Within r²SCAN+rVV10, anatase TiO2(001) with 5.5 HBr per nm² adsorbed on the clean surface (in-plane supercell area: 1.28 nm2) (remark: a rebuilt layer, which a real surface needn't reach; from a provisional projection; the starting surface has a lower form) is found to have a pre-modification mean ICOHP of the back bonds to Ti that survive, at surface O that becomes bonded to 1 added H of -4.80 eV and a mean ICOHP of remaining oxygen–titanium back bonds after the modification at surface O attached to 1 added H of -3.22 eV.